At the r2SCAN meta-GGA level, KBiIrO₆ (P312) shows a K0 of 47 GPa. According to r2SCAN meta-GGA, CdZn4O5 (Cmc21) has a D_calc of 6.16 g/cc, an energy above the convex hull of competing phases of 14 meV per atom and a cohesive energy Ec of 3.66 eV/atom.